Calculated properties

compound, symmetry, case, functional, volume [Å³/atom]
GeSSe, "P3m1, No. 156", -, rev-vdW-DF2, 21
SnPtSe4, "P-3m1, No. 164", (0001)-plane biaxial strain: -1%, rVV10, 24